Computed values

Formula	Space group	System	Theory	Result
Sc$_3$Pd$_4$In(110)	Im$\bar{3}$m, #229	slab: large	BEEF-vdW, on RPBE's structures	adsorption energy of H by BEEF-vdW -0.47 eV; adsorption energy of O by BEEF-vdW -2.56 eV; adsorption energy of H less that of O by BEEF-vdW 2.09 eV
ZrIrSi	Pnma	(010) surface, slab: large	BEEF-vdW, on RPBE's structures	adsorption energy of H by BEEF-vdW -0.77 eV